Computed values

According to r2SCAN+rVV10, clean p(2×2) Si(100) with tilted (buckled) surface dimers and adsorbed N2 (coverage 0.85 per nm², intact) (remark: this method missed its lab check) has an adsorption energy, negative when adsorption is favourable of -0.22 eV. At the rev-vdW-DF2//r2SCAN+rVV10 level, GaMe3 adsorbed on dried amorphous SiO2, with strained, exposed Si and 1.4 free OH per nm² (coverage 0.69 per nm², intact) (remark: the same calculation in r2SCAN+rVV10 missed its lab check; one small patch, and a learned potential made the glass; the surface is metastable, as it has a lower form; at best metastable, as a reacted form is lower in r2SCAN+rVV10) shows an adsorption energy, negative when adsorption is favourable of -0.59 eV.